Calculated properties

Li3Ti3Ir3Sn2Si [Imm2] by AM05 (remark: doubtful) => harmonic average of the effective mass of holes over crystal directions 0.845 m₀